Calculated properties

DFT-PBEsol run on MgGaAlS₃Te (P1, triclinic) finished: Hill-averaged shear modulus GH = 19.17 GPa, aggregate Young's modulus Y (VRH) = 49.27 GPa, highest Γ-point phonon frequency of the simulation cell = 430.5 cm-1, Poisson's ratio (Hill) = 0.285, polycrystalline P-wave velocity = 4.340 km/s, shear sound speed (polycrystalline) = 2.380 km/s